HSE06-D3(BJ)//r2SCAN+rVV10 predicts that the ligand transfer O* + TaF5 → O-TaF4* + F*, which hands F to a top Si atom (originally bonded to 4 O) on a-SiO2 with 1.4 free OH/nm² (periodic surface cell, 1.45 nm² in area) (remark: not checked against measurements; one patch of a glass that a learned potential made; the site is in a strained three-membered ring; the surface is metastable, as it has a lower form) has an initial-state adsorption energy E_ads (negative values indicate binding) of -1.30 eV and a best-site reaction energy, ΔEr, with the separated reactants as the zero of energy of -2.45 eV.
r2SCAN+rVV10 predicts that the reaction N-H* + Sb(OEt)3 → N-Sb(OEt)2* + EtOH (first ligand exchange) on β-Si3N4 (0001) surface with NH2 and NH densities of 6.0 and 6.0 nm⁻², respectively (slab model with a 1.50 nm² lateral cell) (remark: not checked against measurements) has a binding energy before reaction (negative if bound) of -1.01 eV, an energy of the separated products relative to the separated reactants of -0.27 eV, an energy of reaction from isolated reactants to adsorbed products, before any product desorbs of -0.87 eV and a ΔE_des of the gaseous product of 0.60 eV.
RPBE//r2SCAN+rVV10 predicts that the reaction Ga(C2H5)3(g) → Ga(C2H5)2* + C2H5* (dissociative adsorption; Ga(C2H5)2 goes to the Si rest atom and C2H5 to the Si adatom) at an adatom and the nearest rest atom (bare Si and bare Si) on clean Si(111)-(2×2) with adatoms (slab model with a 1.54 nm² lateral cell) (remark: not checked against measurements) has a binding energy before reaction (negative if bound) of 0.03 eV and an energy of reaction, from isolated reactants to product of -1.62 eV.
r2SCAN+rVV10 predicts that the etch step (*Ge)2(*GeH)Ge(OH) + HCl(g) → (*Ge)(*GeH)GeCl(OH) + *GeH (HCl breaking the Ge-Ge back bond) on (100)-oriented germanium (2×1 surface, 1 OH + 1 H on each dimer, all OH on one side of the dimer row) (at the Ge (initially O 1.80 Å, Ge 2.44/2.45/2.52 Å) where the 2.45 Å bond breaks, 1.28 nm² cell area) (remark: not checked against measurements; a proton is already shared or passed in the adsorbed state) has a binding energy of the reactant to the surface (negative if bound) of -0.79 eV.
RPBE//r2SCAN+rVV10 predicts that the ligand transfer F* + B(CH3)3 → CH3* + BF(CH3)2, which hands CH3 to a top Al atom (originally bonded to 5 F) on α-AlF3(01-12) at its fivefold-coordinated site (periodic surface cell, 1.92 nm² in area) (remark: not checked against measurements) has an initial-state adsorption energy E_ads (negative values indicate binding) of 0.25 eV, a ΔE (separated reactants → separated products) of 1.26 eV, an energy of reaction from the isolated reactants to the adsorbed products, without desorption of 0.89 eV and an energy change on desorption of the gaseous product of 0.38 eV.
ωB97M-V//r2SCAN+rVV10 gives the ligand transfer F* + TiCl4 → Cl* + TiFCl3, which hands Cl to a top In atom (originally bonded to 6 F; already with 1 Cl in place of as many F) on InF3 (01-12) (periodic surface cell, 1.17 nm² in area) (remark: not checked against measurements) an initial-state adsorption energy E_ads (negative values indicate binding) of -1.77 eV and a ΔE (separated reactants → separated products) of -0.24 eV.
HSE06-D3(BJ)//r2SCAN+rVV10 gives the ligand transfer F* + SiF2Cl2 → Cl* + SiF3Cl, which hands Cl to a top Zn atom (originally bonded to 4 F and 1 O) on fluorinated hexagonal wurtzite (P6_3mc) ZnO(10-10) with 11.9 F/nm² (periodic surface cell, 1.34 nm² in area) (remark: not checked against measurements; the surface is metastable, as it has a lower form) an initial-state adsorption energy E_ads (negative values indicate binding) of -0.47 eV, a ΔE (separated reactants → separated products) of -1.12 eV, an energy of reaction from the isolated reactants to the adsorbed products, without desorption of -1.54 eV and an energy change on desorption of the gaseous product of 0.41 eV.
HSE06-D3(BJ)//r2SCAN+rVV10 predicts that the reaction Ga(C2H5)3(g) → Ga(C2H5)2* + C2H5* (dissociative adsorption; Ga(C2H5)2 goes to the In adatom and C2H5 to the In rest atom) at an adatom and the nearest rest atom (bare In and bare In) on clean InN(0001)-2×2 with In adatoms (1.30 nm² cell) (remark: not checked against measurements) has a binding energy before reaction (negative if bound) of -1.67 eV and an energy of reaction, from isolated reactants to product of -1.73 eV.